First-principles data

| compound | method | estimated energy of the first Ce³⁺ 4f–5d absorption band [eV] |
|---|---|---|
| alpha-GdB<sub>3</sub>O<sub>6</sub> | r2SCAN+U ΔSCF, scaled to measurement | 4.65 |
| tetragonal BaWO<sub>4</sub> | r2SCAN+U ΔSCF, scaled to measurement | 3.90 |